First-principles data

compound & symmetry & case & theory & result \\
\hline
ordered Zr₀.₂₅Ti₀.₇₅Te₂ & R3̄m & uniaxial strain ∥ [11̄00]: -1.5% & OFR2 & electronic density of states near the Fermi level (within about 0.4 eV) 0.426 states/eV per atom \\
WS₂O & P6/mmm & - & LDA & bulk elastic modulus 111 GPa \\